Computed values

With DFT-PBEsol, we obtain for CuPtMn2 [F-43m] (remark: not the ground state) a magnetic moment of 1.76 μB per atom. With PBE+U, we obtain for K2Na4Ni2O5 [P42/mnm] a magnetic moment of 0.00 μB per atom. With DFT-PBEsol, we obtain for tetragonal AgCoSn [I4/mmm] a magnetic moment of 0.17 μB per atom. With DFT-PBE, we obtain for monoclinic CoNiAl2 [P2/m] a magnetic moment of 0.19 μB per atom.